Calculated properties

r2SCAN gives LiSi₂N₃ (space group Cmc2₁, No. 36) (remark: signs depend on the cell's orientation) a Pockels tensor component r42 of 0.12 pm/V, a Pockels tensor component r23 of 0.11 pm/V, a Pockels tensor component r51 of -0.04 pm/V and a Pockels tensor component r13 of -0.03 pm/V. r2SCAN + spin-orbit coupling predicts that La₃FeC₄ (space group C2/m, No. 12) has a MAE per unit volume of 0.0074 MJ/m³ and a magnetocrystalline anisotropy energy of 0.0064 meV per magnetic atom. r2SCAN + spin-orbit coupling gives As₂TeSe₂ (space group C2/m, No. 12) (remark: The undoped crystal's own electrons and holes change the coefficient by 10 μV/K or more up to 10¹⁸ per cm³ at 600 K and up to 10¹⁹ at 900 K, and the second set's often at heavier doping and lower temperature too. Those values, of which some even have their sign reversed, hang on the gap, and on giving electrons and holes the same relaxation time. r2SCAN usually makes a gap too narrow. HSE06 gives these bands a gap of 0.91 eV) a thermoelectric power of the undoped crystal at room temperature of -518 uV/K. r2SCAN + spin-orbit coupling gives Sc₄Te₅S (space group C2/m, No. 12) (remark: The undoped crystal's own electrons and holes change the coefficient by 10 μV/K or more up to 10²¹ per cm³ at 300 K, up to 10²¹ at 600 K and up to 10²¹ at 900 K, and the second set's often at heavier doping and lower temperature too. Those values, of which some even have their sign reversed, hang on the overlap, and on giving electrons and holes the same relaxation time. r2SCAN can close a real gap) an intrinsic Seebeck coefficient along the direction of highest electrical conductivity at room temperature of 13 uV/K, an intrinsic Seebeck coefficient along the direction of highest electrical conductivity at 600 K of 8 uV/K, an intrinsic Seebeck coefficient along the direction of highest electrical conductivity at 900 K of 3 uV/K and an intrinsic S at room temperature along the principal axis with the second-largest σ of 3 uV/K. r2SCAN predicts that the 197Au Mössbauer spectrum of Ba4AuN (space group Cmcm) has a QS(Au) of 1.12 mm/s, an electric field gradient Vzz at Au of 10.1 ×10²¹ V/m² and an asymmetry parameter η of the Au EFG tensor of 0.53. r2SCAN predicts that La₂AgAlS₅ (space group Cmc2₁, No. 36) has an electron polaron mass of 1.8 m0. r2SCAN with HSE06 band edges predicts that N on Ga's site in La2GaN3 (space group C2/c) (in equilibrium with the phases into which the crystal would decompose) (remark: further charges may be stable) has an E_f(q = -3, EF = E_VBM) of 9.00 eV. HSE06 + spin-orbit coupling gives valence-band holes in LaSb₅O₁₂ (space group R3̄m, No. 166) a Seebeck coefficient (1e+18 cm⁻³ doping, 300 K) of 697 uV/K, a Seebeck coefficient (1e+19 cm⁻³ doping, 300 K) of 499 uV/K, a Seebeck coefficient (1e+20 cm⁻³ doping, 300 K) of 303 uV/K and a Seebeck coefficient (1e+21 cm⁻³ doping, 300 K) of 122 uV/K. r2SCAN+rVV10 with HSE06 band edges gives the R3̄m NaRhO₂(0001)/4H SiC(0001)A interface a VBM of the film relative to the substrate of 1.07 eV and a CBM of the film relative to the substrate of 1.17 eV. r2SCAN+U+rVV10 gives Cu₂AuF₈ (space group P1̄, No. 2) a local magnetic moment on Cu of 1.00 μB. r2SCAN + spin-orbit coupling predicts that CoNi₁₂Sb₃ (space group P4/mmm, No. 123) has a MAE per unit volume of 0.13 MJ/m³ and a magnetocrystalline anisotropy energy of 0.081 meV per magnetic atom. r2SCAN + spin-orbit coupling predicts that Fe₂TiIn (space group P4/mmm, No. 123) has a MAE per unit volume of 2.18 MJ/m³, a magnetocrystalline anisotropy energy of 0.42 meV per magnetic atom, an anisotropy field of 8.0 T, a magnetic hardness parameter κ of 2.41 and a theoretical maximum energy product of 94 kJ/m³. HSE06 + spin-orbit coupling gives electrons in the conduction band of AgCu₂VSe₄ (space group P4̄2m, No. 111) a Seebeck coefficient (1e+18 cm⁻³ doping, 900 K) of -835 uV/K, a Seebeck coefficient (1e+19 cm⁻³ doping, 900 K) of -642 uV/K, a Seebeck coefficient (1e+20 cm⁻³ doping, 900 K) of -445 uV/K and a Seebeck coefficient (1e+21 cm⁻³ doping, 900 K) of -252 uV/K. r2SCAN gives aluminum arsenate (AlAsO₄) (space group I4̄, No. 82) (calculated at 300 K) a κ_lat (a axis) of 16 W/(m·K), a lattice contribution to the b-axis thermal conductivity of 16 W/(m·K) and a lattice thermal conductivity κl in the c direction of 9.8 W/(m·K). r2SCAN with HSE06 band edges gives Nb on In's site in Ba2InNbO6 (space group Fm-3m) (remark: further charges may be stable) a zero-phonon line for hole capture in charge state +1 of 4.11 eV, a relaxation energy for hole capture in charge state +1 of 0.82 eV, an average phonon energy for hole capture in charge state +1 of 81 meV, an emission maximum assuming radiative hole capture by a center of charge +1 of 3.30 eV and an emission bandwidth at room temperature for hole capture by a center of charge +1 of 0.63 eV. r2SCAN gives LaCu2Au4 (space group I4/mmm) a magnitude of CQ(Au) of 250 MHz and a highest Au NQR frequency of 127 MHz. r2SCAN + spin-orbit coupling gives half-Heusler GdNiBi a MAE per unit volume of -0.77 MJ/m³ and a magnetocrystalline anisotropy energy of -0.33 meV per magnetic atom. r2SCAN + spin-orbit coupling gives V₃Te₄ (space group C2/m, No. 12) a MAE per unit volume of 1.01 MJ/m³, a magnetocrystalline anisotropy energy of 0.36 meV per magnetic atom, an anisotropy field of 5.3 T, a magnetic hardness parameter κ of 2.37 and a theoretical maximum energy product of 45 kJ/m³. r2SCAN predicts that zeta-V2O5 (space group C2/m) has a one-dimensional rms displacement of V atoms at 298 K of 0.076 angstrom and a one-dimensional rms displacement of O atoms at 298 K of 0.101 angstrom. r2SCAN + spin-orbit coupling predicts that TiNi₉Ga₂ (space group P4/mmm, No. 123) has a MAE per unit volume of -0.060 MJ/m³ and a magnetocrystalline anisotropy energy of -0.0062 meV per magnetic atom. r2SCAN gives iridium-193 Mössbauer spectra of La₂IrCu₂ (space group C2/m, No. 12) a QS(Ir) of -5.26 mm/s, an electric field gradient Vzz at Ir of -31.2 ×10²¹ V/m² and an asymmetry parameter η of the Ir EFG tensor of 0.77. r2SCAN+rVV10 with HSE06 band edges predicts that monolayer Bi2Te3 on Au(111) (remark: this method failed a lab check: a barrier's change between two contacts, against spectra) has an Ec − EF at the interface of -0.745 eV and an EF − Ev at the interface of 1.183 eV. r2SCAN gives the 197Au Mössbauer spectrum of PuPt4Au (space group F-43m) a QS(Au) of -0.15 mm/s, an electric field gradient Vzz at Au of -1.38 ×10²¹ V/m² and an asymmetry parameter η of the Au EFG tensor of 0.00. HSE06 gives valence-band holes in Y₄Si₂O₇S₃ (space group I4₁/amd, No. 141) a Seebeck coefficient (1e+21 cm⁻³ doping, 600 K) of 118 uV/K. r2SCAN predicts that gold-197 Mössbauer spectra of Ni₃Au₂Ga₈ (space group Cmmm, No. 65) has a QS(Au) of -0.57 mm/s, an electric field gradient Vzz at Au of -5.11 ×10²¹ V/m² and an asymmetry parameter η of the Au EFG tensor of 0.55. r2SCAN with HSE06 band edges predicts that Ce-site Gd (GdCe) in CeHf₃O₈ (space group P1, No. 1) (remark: 4f levels left out) has an E(0/1−) - E_VBM of 0.86 eV and an E_CBM - E(0/1−) of 2.80 eV. r2SCAN+rVV10 shifted to the HSE06 gap predicts that C₃H₇O₈Yb (space group P1̄, No. 2) has a photon energy at which the direct absorption coefficient reaches 10 μm⁻¹ of 9.47 eV. r2SCAN predicts that Ni2IrInB (space group P4/mmm) has a B/G of 2.99. r2SCAN+rVV10 predicts that Ba₂PtAl (space group R3m, No. 160) has an atomic volume of 37.3 A^3/atom. r2SCAN gives the Ge–As complex (GeC–AsC) in diamond (carbon) an association energy for As_C¹⁺ + Ge_C⁰ ⇌ (As_C-Ge_C)¹⁺ (energy released on pairing) of -2.16 eV. r2SCAN with HSE06 band edges predicts that Al-site Si (SiAl) in monoclinic aluminum niobate (space group C2/m, No. 12) (remark: further charges may be stable) has an E_CBM - E(1+/0) of 0.61 eV. r2SCAN predicts that the Ti 2p level in Ti₂In₅ (space group P4/mbm, No. 127) (reference: titanium, in space group 194) has a core-level binding energy shift of 0.15 eV and a final-state contribution to the CLS of -0.23 eV.